First-principles data

crystal & system & functional & remark & result \\
\hline
gas-phase dissociation Si(nPr)Cl2⁻ → SiCl2 + nPr⁻ & - & ωB97M-V//ωB97X-D3(BJ) & not checked against measurements & dissociation energy (T = 0 K) 4.16 eV \\
interfacial N in the Mo(110)/Ta-TaN(0001) coincidence interface (Ta-terminated TaN, WC structure type) & one solute atom per 1.05 nm², matched at 15:14 surface cells, rotated by 0.4°, TaN strained by 1.4% and -0.7% & r2SCAN & not checked against measurements; an idealized interface, with no sites tried inside the TaN; the host has moments that may be an artifact & free-surface segregation energy from an interstitial site in bulk Mo (negative if bound), solute on the Mo fracture surface -2.55 eV \\
Si(001)-(2×1):H surface, apart from the reacting sites & reaction NH3(g) → NH2* + H* (dissociative adsorption) at neighbouring atoms of two dimers in one row (bare Si and bare Si), 2.36 nm² cell & HSE06-D3(BJ)//r²SCAN+rVV10 & not checked against measurements & ΔE$_{ads}$ before reaction (negative if bound) -1.39 eV; E(product) − E(separated reactants) -2.47 eV \\
isolated neutral F–S diatomic system & lowest electronic state found, spin-unrestricted & scalar-relativistic r²SCAN & - & S² expectation value at an internuclear distance of 0.35 Å 0.75; S² expectation value at an internuclear distance of 0.4 Å 0.75; S² expectation value at an internuclear distance of 0.45 Å 0.75; S² expectation value at an internuclear distance of 0.5 Å 0.75; S² expectation value at an internuclear distance of 0.6 Å 0.76; S² expectation value at an internuclear distance of 0.7 Å 0.76 \\
pristine Cu(111) & surface Cu atom (bonded to 9 Cu, and to Cl and Hf of the adsorbate; 0.1 Å above the adsorbate-free surface's top heavy atom; one of 3 alike) beside intact adsorbed HfCl4, coverage 1.14 per nm² & PBEsol ΔSCF on r²SCAN+rVV10 geometries & its lab check passed, but had no case like this & BE(Cu 2p3/2) relative to the Fermi edge with single-line experimental calibration 932.63 eV; Cu 2p3/2 core-level shift with respect to the substrate line -0.18 eV \\
bare Mo(110) & HfCl4 adsorbed on a full inhibitor layer of acetic acid (bound by AcOH → C2H3O* + O* + ½ H2; 3.9 per nm²), 1.54 nm² cell, gas at 10 Pa & transition-state theory on optB88-vdW//r²SCAN+rVV10 & not checked against measurements; with estimated vibrations & common logarithm of the fraction of sites occupied by the intact molecule at equilibrium at 250 °C, disregarding reactions 0.0 \\
2H-tungsten diselenide & lead atom occupying a tungsten lattice site (Pb$_{\mathrm{W}}$) & DD-RSH-CAM & - & zero-phonon transition energy for electron capture by the q = 0 defect 0.90 eV; Franck–Condon shift for electron capture at charge 0 0.05 eV; E$_{em}$ (radiative e⁻ capture, initial charge 0) 0.85 eV; emission FWHM at 300 K for electron capture in charge state 0 0.12 eV \\
rock-salt ZnO doped with 25 at.% Sr (cation basis) & stress-free, one quasi-random Zn36Sr12O48 cell & LDA & not checked against measurements & a 4.489 Å \\
gaseous NiCl2(thf) & name: dichloro(tetrahydrofuran)nickel & ωB97X-D3(BJ) & - & nickel–chlorine distance (centre to ligand) 2.135 Å; internuclear separation R(Ni–O) 1.999 Å; Cl–Ni–Cl interatomic angle 156 degrees; angle between the Ni–Cl and Ni–O bonds 102 degrees \\
the reaction NH3* → NH2* + H* on Si-terminated ZrSi2(021) (axes c < a < b) & - & rev-vdW-DF2 & this method missed its lab check & forward barrier E$_a$,fwd, referenced to the adsorbed reactant 0.84 eV; transition-state energy relative to the gas-phase reactant -0.12 eV \\
gas-phase dissociation Rh(MeCp)(CO)2⁺ → Rh(MeCp)(CO) + CO⁺ & - & ωB97M-V//ωB97X-D3(BJ) & not checked against measurements; a ground state's spin is unsure & dissociation energy (T = 0 K) 9.21 eV \\
isolated neutral Co–I diatomic system & lowest electronic state found, relative to the separate atoms & scalar-relativistic LDA & not checked against measurements & two-body interaction energy at 0.7 Å separation 658.9 eV; two-body interaction energy at 0.8 Å separation 404.1 eV; two-body interaction energy at 0.9 Å separation 250.2 eV; two-body interaction energy at 1 Å separation 152.7 eV; two-body interaction energy at 1.1 Å separation 94.06 eV; two-body interaction energy at 1.2 Å separation 59.65 eV \\
OSG (SiCOH) with one methyl group per Si atom (modeled as Si$_{22}$C$_{22}$O$_{33}$H$_{66}$) & one H2O molecule, at one cell's bottleneck, centred 1.9 Å from the nearest atom of the undisturbed glass, closest contact H to H 1.97 Å & transition-state theory on r²SCAN+rVV10 & not checked against measurements; the glass is a bond-switching model; a lower path may be missing; uncertain by an order of magnitude or more; a real film may be far more permeable & log₁₀[P/(mol m⁻¹ s⁻¹ Pa⁻¹)] (that cell, dilute gas, 200 °C) -12.7; log₁₀[P/(mol m⁻¹ s⁻¹ Pa⁻¹)] (that cell, dilute gas, 400 °C) -13.1 \\
C_S–V_S complex with the vacancy across the layer in free-standing monolayer 2H-WS$_2$ & - & r²SCAN+rVV10 + SOC & such values missed their lab check & transition level ε(0/−) measured from the VBM 1.51 eV; transition level ε(0/−) measured down from the CBM 0.20 eV; (0/-1) transition level referenced to vacuum -4.21 eV \\
InMe3 adsorbed on bare Rh(111) & coverage 1.01 per nm², reacted: split into InCH3 (on Rh) and 2 × CH3 (on Rh), 2 In-C bonds opened & vdW-DF2 & - & shortest bond from adsorbate In to surface Rh 2.76 Å \\
amorphous HfO2 with 6.7 OH per nm² & tricarbonyl(trimethylenemethane)ruthenium adsorbed on a full inhibitor layer of acetylacetone (enol) (bound by Hacac + OH* → C5H7O2* + H2O; 3.3 per nm²), 1.19 nm² cell & transition-state theory on ωB97M-V//r²SCAN+rVV10 & not checked against measurements; one patch of a glass that a learned potential made; with estimated vibrations & 150 °C rate constant for desorption as the intact molecule, as log10(k/s⁻¹) 11.6; 250 °C rate constant for desorption as the intact molecule, as log10(k/s⁻¹) 12.7 \\